Simulation summary

crystal  space group  case  theory  remark  result  measured
TiW$_{6}$Al  P4/mmm  -  rSCAN  -  density of states within about 0.2 eV of the Fermi energy 0.733 states/eV per atom  -
C$_{20}$H$_{10}$N$_{2}$  P$\bar{1}$  -  r2SCAN+D3(BJ)  -  maximum first-shell bond length around carbon 1.444 Å  -
MnSe  P-3m1  -  LDA  -  calculated bandgap energy 0.5 eV  MnSe (NaCl type, Fm-3m): band gap 2.5 eV
MoTaHf₂Ge₂  Pmc2₁, no. 26  -  PET-OMat-S (machine-learned potential)  -  V/N 18 Å3/atom  -
NiTi  P31m  uniaxial strain ∥ [0001]: +2%  r2SCAN  doubtful: the average over energy may be far from the value at the Fermi level itself, and can even change the other way  density of states within about 0.4 eV of the Fermi energy 0.908 states/eV per atom  -
Fe$_{2}$InS$_{2}$  I4/mmm  -  r2SCAN  -  ΔH$_{f}$ -0.2 eV per atom  -
TaCoIr  Pmma  -  PBEsol  -  density of states within about 0.4 eV of the Fermi energy 0.586 states/eV per atom; relative energy vs. Pmmm ordering 8.688 meV/atom  -
Li$_{4}$Zn$_{3}$  R$\bar{3}$m  R$\bar{3}$m before relaxation  rMS-RPBEl  doubtful: it includes the strain energy of another functional's geometry  structural energy difference relative to the I4/mmm form -29.18 meV/atom  -